Simulation summary

* Sn3V2Zr3N (space group P6_3/mcm): r2SCAN meta-GGA ρ 7.64 g/cm3, energy above the lowest-energy combination of other phases -51 meV/atom, atomisation energy per atom 5.34 eV/atom, electronic density of states at the Fermi level N(E_F) 0.57 per eV per atom
* Ba3Ca2Si2N6 (space group C2/c): r2SCAN meta-GGA ρ 4.69 g/cm3, energy above the lowest-energy combination of other phases -35 meV/atom, atomisation energy per atom 4.95 eV/atom
* Al2MgO4 (space group Cm): r2SCAN meta-GGA ρ 3.58 g/cm3, energy above the lowest-energy combination of other phases 8 meV/atom, atomisation energy per atom 6.14 eV/atom; vs measured: Al2MgO4 (Fd-3m): cohesive energy = 6.101 eV per atom; Al2MgO4 (spinel, Fd-3m): density = 3.6 g/cm³ (298 K)
* CeBa2O4 (space group I4/mmm): r2SCAN meta-GGA ρ 5.97 g/cm3, energy above the lowest-energy combination of other phases 26 meV/atom, atomisation energy per atom 5.99 eV/atom
* La3GaHf5Se3S10 (space group C2/m): r2SCAN meta-GGA ρ 5.98 g/cm3, energy above the lowest-energy combination of other phases 46 meV/atom, atomisation energy per atom 5.68 eV/atom, electronic density of states at the Fermi level N(E_F) 0.29 per eV per atom
* InPtTh (space group P-62m): r2SCAN meta-GGA ρ 12.88 g/cm3, energy above the lowest-energy combination of other phases -56 meV/atom, atomisation energy per atom 5.76 eV/atom, electronic density of states at the Fermi level N(E_F) 0.41 per eV per atom
* LaRu2Si (space group Cmcm): r2SCAN+rVV10 ρ 8.13 g/cm3, energy above the lowest-energy combination of other phases 23 meV/atom, atomisation energy per atom 6.21 eV/atom, electronic density of states at the Fermi level N(E_F) 0.56 per eV per atom
* CsSe3S3 (space group P1): r2SCAN+rVV10 ρ 3.50 g/cm3, energy above the lowest-energy combination of other phases 44 meV/atom, atomisation energy per atom 2.94 eV/atom
* Nb4O5N3 (space group Pmm2): r2SCAN meta-GGA ρ 5.26 g/cm3, energy above the lowest-energy combination of other phases 83 meV/atom, atomisation energy per atom 6.64 eV/atom, electronic density of states at the Fermi level N(E_F) 0.22 per eV per atom
* Cr2ZrTe4 (space group Cm): r2SCAN+rVV10 ρ 6.40 g/cm3, energy above the lowest-energy combination of other phases 36 meV/atom, atomisation energy per atom 4.00 eV/atom, electronic density of states at the Fermi level N(E_F) 0.37 per eV per atom
* Zr8Hf8C12F9 (space group P-3m1): r2SCAN meta-GGA ρ 8.56 g/cm3, energy above the lowest-energy combination of other phases 61 meV/atom, atomisation energy per atom 7.18 eV/atom, electronic density of states at the Fermi level N(E_F) 0.12 per eV per atom
* CsBe11Hf12VTe12 (space group Cm): r2SCAN+rVV10 ρ 7.17 g/cm3, energy above the lowest-energy combination of other phases 84 meV/atom, atomisation energy per atom 4.88 eV/atom, electronic density of states at the Fermi level N(E_F) 0.23 per eV per atom